{"formula": "Mg2Gd2AlSi4", "sg": "Cmce", "xc": "PBE+U", "E_f [eV atom⁻¹]": -0.33}
{"formula": "cubic Br₄GeMg₄", "sg": "P4̄3m, cubic", "xc": "PBE+D3(BJ)", "E_f [eV atom⁻¹]": -0.81}
{"formula": "tetragonal AlH₄Rb", "sg": "I4̄m2, tetragonal", "xc": "MACE-MPA-0+D3(BJ) (machine-learned potential)", "E_f [eV atom⁻¹]": -0.25}
{"formula": "PbBeSSe", "sg": "Pmm2", "xc": "PET-OMat-S (machine-learned potential)", "E_f [eV atom⁻¹]": -0.46}
{"formula": "trigonal C₂GePb₃", "sg": "P3m1, trigonal", "xc": "PET-OMat-S (machine-learned potential)", "remark": "doubtful: it includes the strain energy of another functional's geometry", "E_f [eV atom⁻¹]": 1.16}
{"formula": "monoclinic CdO₆Sn₅", "sg": "Pm, monoclinic", "xc": "rVV10", "E_f [eV atom⁻¹]": -1.26}
{"formula": "Mo3ReS8", "sg": "Pmm2", "xc": "PET-MAD-S 1.6 (machine-learned potential)", "remark": "doubtful: it includes the strain energy of another functional's geometry", "E_f [eV atom⁻¹]": -0.86}
{"formula": "monoclinic CdFe₂O₆Sr₃", "sg": "C2/m, monoclinic", "xc": "SCAN", "remark": "doubtful: it includes the strain energy of another functional's geometry", "E_f [eV atom⁻¹]": -2.20}
{"formula": "rhombohedral MgSb₂Zr", "sg": "R3̄m, rhombohedral", "xc": "LDA", "E_f [eV atom⁻¹]": -0.44}
{"formula": "InFeO3", "sg": "R32", "xc": "PBE", "E_f [eV atom⁻¹]": -1.34}
{"formula": "trigonal ordered W₀.₇₅Mo₀.₂₅S₁.₇₅Se₀.₂₅", "sg": "P3m1, trigonal", "xc": "r2SCAN+D3(BJ)", "E_f [eV atom⁻¹]": -0.96}
{"formula": "Sn5Si3C4", "sg": "Pm", "xc": "revTPSS", "remark": "doubtful: it includes the strain energy of another functional's geometry", "E_f [eV atom⁻¹]": 0.54}
{"formula": "monoclinic PtSnTe₄", "sg": "C2/m, monoclinic", "xc": "PBE", "remark": "doubtful: it includes the strain energy of another functional's geometry", "E_f [eV atom⁻¹]": -0.22}
{"formula": "trigonal Ni₅Te₈", "sg": "P3̄m1, trigonal", "xc": "PBE", "E_f [eV atom⁻¹]": -0.22}
{"formula": "hexagonal ClH₂La", "sg": "P6/mmm, hexagonal", "xc": "PET-OMAD-S (machine-learned potential)", "E_f [eV atom⁻¹]": -1.04}
{"formula": "rhombohedral C₂LiMnO₆", "sg": "R32, rhombohedral", "xc": "PBE+D2", "remark": "doubtful: it includes the strain energy of another functional's geometry", "E_f [eV atom⁻¹]": -1.55}
{"formula": "trigonal Fe₄HfTa", "sg": "P3̄m1, trigonal", "xc": "PBE", "E_f [eV atom⁻¹]": -0.26}
{"formula": "monoclinic K₂Mn₉O₁₉", "sg": "C2/m, monoclinic", "xc": "PBE+U", "E_f [eV atom⁻¹]": -1.63}
{"formula": "rhombohedral ordered In₀.₅Al₀.₅SnO₃", "sg": "R3, rhombohedral", "xc": "MACE-MPA-0 (machine-learned potential)", "E_f [eV atom⁻¹]": -1.86}
{"formula": "monoclinic C₃Nb₄Ta₂", "sg": "Cm, monoclinic", "xc": "LDA", "E_f [eV atom⁻¹]": -0.57}
{"formula": "trigonal BiLaO₆Ti", "sg": "P312, trigonal", "xc": "r2SCAN", "remark": "doubtful: it includes the strain energy of another functional's geometry", "E_f [eV atom⁻¹]": -2.57}
{"formula": "SnZnO2", "sg": "P4/nmm", "xc": "rev-vdW-DF2", "E_f [eV atom⁻¹]": -1.30}
{"formula": "orthorhombic Co₂NiPt", "sg": "Pmmm, orthorhombic", "xc": "PBE", "E_f [eV atom⁻¹]": -0.04}
{"formula": "Tl2AuInCl6", "sg": "P-3m1", "xc": "MACE-MPA-0 (machine-learned potential)", "E_f [eV atom⁻¹]": -0.92}
{"formula": "orthorhombic Si₈Ti₅V₃", "sg": "Cmmm, orthorhombic", "xc": "PBEsol", "E_f [eV atom⁻¹]": -0.52}
{"formula": "tetragonal S₅TaV", "sg": "I4mm, tetragonal", "xc": "LDA", "remark": "doubtful: it includes the strain energy of another functional's geometry", "E_f [eV atom⁻¹]": -0.48}
{"formula": "orthorhombic O₅TiW", "sg": "Amm2, orthorhombic", "xc": "LAK", "remark": "doubtful: it includes the strain energy of another functional's geometry", "E_f [eV atom⁻¹]": -2.68}
{"formula": "tetragonal BiSn", "sg": "I4̄m2, tetragonal", "xc": "PET-OMat-S (machine-learned potential)", "E_f [eV atom⁻¹]": 0.04}
{"formula": "tetragonal BaErMn₂O₅", "sg": "P4/nmm, tetragonal", "xc": "PBE+U", "E_f [eV atom⁻¹]": -2.83}
{"formula": "orthorhombic BiK₂NbO₆", "sg": "Pmm2, orthorhombic", "xc": "LDA", "remark": "doubtful: it includes the strain energy of another functional's geometry", "E_f [eV atom⁻¹]": -2.16}
{"formula": "trigonal GeS₃Sn₂", "sg": "P3̄m1, trigonal", "xc": "MACE-MPA-0 (machine-learned potential)", "E_f [eV atom⁻¹]": -0.32}
{"formula": "GeSn3O4", "sg": "P4mm", "xc": "r2SCAN+rVV10", "E_f [eV atom⁻¹]": -1.34}